When Sb3S3O2 (space group I4/mmm) is calculated with rev-vdW-DF2, the atomic volume is 19.1 Å3/atom. When Ti₂In₂O₇ (space group C2/m) ((001)-plane biaxial strain: +2%, cell clamped out of plane) is calculated with HLE17, the calculated bandgap energy is 3.29 eV. We ran r²SCAN+D3(BJ) on ReMoVSe5Te (space group Cm) (+1.8% shear strain between [010] and [100]) and found that its E(ε) − E(0) is 0.596 meV per atom and its tangential stress is 0.503 GPa. When C₁₀H₆S₂ (space group P1̄) (pressurized to 0.5 GPa) is calculated with SCC-DFTB+LJ (tight binding), the calculated lowest direct bandgap is 2.799 eV.